* YMnC (space group P42/nnm), (112) surface: r2SCAN surface energy γ 1.4 J/m2
* CdIn<sub>4</sub>I<sub>4</sub>Br<sub>2</sub> (space group P4/mnc, tetragonal): HSEsol atomic volume 33 Å³/atom
* Zr<sub>3</sub>TaN<sub>4</sub> (space group Pm-3m, cubic): r2SCAN calculated bandgap 0.0 eV
* Rh2SbTe6 (space group P-31m): r2SCAN+rVV10 atomic volume 26 Å³/atom
* YRhTiO<sub>5</sub> (space group P4/nmm, tetragonal): r2SCAN E<sub>form</sub> -2.5 eV/atom
* Rh<sub>7</sub>IrAl<sub>8</sub> (space group Pm-3m, cubic): r2SCAN atomic volume 13 Å³/atom
* Ti<sub>6</sub>FeC<sub>7</sub> (space group R-3, rhombohedral): r2SCAN net spin moment 0.0 μ_B/atom
* YVI<sub>5</sub> (space group C2/m, monoclinic): r2SCAN+U+rVV10 atomic volume 38 Å³/atom
* Y<sub>3</sub>WN<sub>5</sub> (space group P3<sub>1</sub>21, trigonal): r2SCAN net spin moment 0.0 μ_B/atom
* LiMn<sub>4</sub>Ir<sub>2</sub>Pt<sub>5</sub> (space group P4/mmm, tetragonal): r2SCAN net spin moment 0.0 μ_B/atom
* TiMnAs (space group Pnma, orthorhombic): r2SCAN shear modulus μ 83 GPa, elastic modulus 200 GPa
* RuIrSe<sub>4</sub> (space group Pnma, orthorhombic): r2SCAN density 8.82 g cm⁻³, energy above the convex hull of competing phases 7 meV/atom, cohesive energy E<sub>c</sub> 4.39 eV/atom